First-principles data

With TASK, we obtain for a (110)-oriented surface of chalcopyrite lithium aluminum telluride (film thickness 11.2 Å) a calculated smallest direct gap of 3.257 eV.
Calculations on a (100)-oriented surface of orthorhombic MgCdS₂ (space group Pna2₁, #33) (film thickness 10.6 Å) with DFT (LDA) yield a calculated smallest direct gap of 2.120 eV.
With HLE16, we obtain for Mo3S2Se4 (space group Cm) a calculated smallest direct gap of 1.386 eV.
Calculations on a (101)-oriented surface of tetragonal LiYS₂ (space group I4₁/amd, #141) (film thickness 9.7 Å) with HISS yield a calculated smallest direct gap of 4.004 eV.